Calculated properties

trigonal AgPd2Mg7 (space group P3m1); r2SCAN meta-GGA; reflectivity for light of wavelength 450 nm: 70 %; reflectivity for light of wavelength 550 nm: 70 %; reflectivity for light of wavelength 633 nm: 86 %; reflectivity for light of wavelength 650 nm: 86 %
Ag3Cu4F12 (space group C2/m); r²SCAN+U; heat of formation: -1.63 eV/atom
triclinic V2Cr3Mn3O16 (space group P1); r²SCAN+U shifted to the HSE06 gap; refractive index along the c axis at 589 nm: 2.72; RI (λ = 589 nm, close to the ac-plane normal): 3.01; n (λ = 589 nm, E at 5° to a): 4.05
tetragonal InMg2SrGe (space group I4mm); r2SCAN meta-GGA; shear modulus μ: 34.4 GPa; elastic modulus: 82.2 GPa; Poisson's ratio: 0.20; crystal density: 4.21 g cm⁻³; bulk modulus of elasticity: 45.0 GPa; universal anisotropic index: 0.10